{"compound": "m-HfO2", "system": "Lu incorporated on the Hf sublattice paired with an interstitial Cu atom, charge +1, spin 1/2, about C1 symmetry, nucleus: Cu with 4 O at 1.90 to 1.92 Å and 2 Hf at 2.55 Å, part of the defect and with the most spin", "method": "PBEsol on HSE06 geometries", "Voronoi atomic spin population ρ [electrons]": 0.506}
{"compound": "3C-SiC", "space_group": "F-43m", "system": "Mo on Si's site, 3C polytype, charge 0, spin 1, about Td symmetry, nucleus: Si with 4 C at 1.89 Å, 4.36 Å from the atom with the most spin, mean of 6 alike", "method": "PBEsol on HSE06 geometries", "Voronoi atomic spin population ρ [electrons]": 0.001}